crystal  system  functional  remark  log10 of the relative uptake rate on Ru(0001) versus TiO$_{2}$ at 150 °C  log10 of the relative uptake rate on Ru(0001) versus TiO$_{2}$ at 250 °C  log10 of the relative uptake rate on Ru(0001) versus TiO$_{2}$ at 350 °C
clean Ru(0001) surface versus an a-TiO$_{2}$ surface with 4.1 OH groups per nm²  initial uptake of tricarbonyl(trimethylenemethane)ruthenium after the inhibitor trimethoxy(propyl)silane (100 Pa; a full layer wherever it stays), precursor at 10 Pa  transition-state theory on optB88-vdW//r2SCAN+rVV10 (no better than guessing on published processes)  r2SCAN+rVV10 missed its lab check on sticking probabilities; first steps on ideal surfaces, not a film's selectivity; one patch of a glass that a learned potential made; this approach missed its lab check on selectivity; uptake on Ru(0001) may be too high; uptake on TiO2 may be too high  6.6  5.3  4.4